Computed values

Pd$_5$AuBi$_4$ intermetallic (space group I4, no. 79) by DFT-r2SCAN -> states at Fermi level with spin-orbit coupling 0.40 per eV per atom
Cs$_2$ThPuS$_4$ (cesium thorium plutonium sulfide) (space group P2/m, no. 10) by r²SCAN+rVV10 -> states at Fermi level with spin-orbit coupling 0.66 per eV per atom
ScHf2B6 (space group P6/mmm) by DFT-r2SCAN -> states at Fermi level with spin-orbit coupling 0.16 per eV per atom, cohesive energy with spin-orbit coupling 6.95 eV/atom
Ca3PtAl3Ge2 (space group P-62m) by DFT-r2SCAN -> states at Fermi level with spin-orbit coupling 0.32 per eV per atom
PaNpPu$_2$S$_4$ (protactinium neptunium plutonium sulfide) (space group P2/m, no. 10) by DFT-r2SCAN -> states at Fermi level with spin-orbit coupling 0.76 per eV per atom
PtAlTeO$_6$ (space group P4$_2$nm, no. 102) by DFT-r2SCAN -> states at Fermi level with spin-orbit coupling 0.27 per eV per atom
Ni$_2$PtZn$_4$ intermetallic (space group I4/mmm, no. 139) by DFT-r2SCAN -> states at Fermi level with spin-orbit coupling 0.29 per eV per atom, cohesive energy with spin-orbit coupling 3.17 eV/atom
InSnO$_2$ (indium tin oxide) (space group R$\bar{3}$m, no. 166) by DFT-r2SCAN -> states at Fermi level with spin-orbit coupling 0.12 per eV per atom
WRu$_2$Be intermetallic (space group Fm$\bar{3}$m, no. 225) by DFT-r2SCAN -> states at Fermi level with spin-orbit coupling 0.11 per eV per atom, cohesive energy with spin-orbit coupling 6.14 eV/atom
SrCa$_2$MgAu$_4$ intermetallic (space group R$\bar{3}$m, no. 166) by DFT-r2SCAN -> states at Fermi level with spin-orbit coupling 0.50 per eV per atom
Pa$_3$Ru$_2$RhGa$_3$ intermetallic (space group P$\bar{6}$2m, no. 189) by DFT-r2SCAN -> states at Fermi level with spin-orbit coupling 0.70 per eV per atom
Ba$_2$Ag$_3$Sb$_5$ (barium silver antimonide) (space group C2/c, no. 15) by r²SCAN+rVV10 -> states at Fermi level with spin-orbit coupling 0.38 per eV per atom
EuHfP$_2$ (europium hafnium phosphide) (space group R$\bar{3}$m, no. 166) by DFT-r2SCAN -> states at Fermi level with spin-orbit coupling 0.78 per eV per atom
MgAuGe (magnesium gold germanide) (space group F$\bar{4}$3m, no. 216) by DFT-r2SCAN -> states at Fermi level with spin-orbit coupling 0.34 per eV per atom
Ba$_2$ScSnTe$_5$ (barium scandium tin telluride) (space group Cmc2$_1$, no. 36) by r²SCAN+rVV10 -> states at Fermi level with spin-orbit coupling 0.20 per eV per atom
Zr$_5$Pb$_3$Sb (zirconium lead antimonide) (space group P6$_3$/mcm, no. 193) by DFT-r2SCAN -> states at Fermi level with spin-orbit coupling 0.42 per eV per atom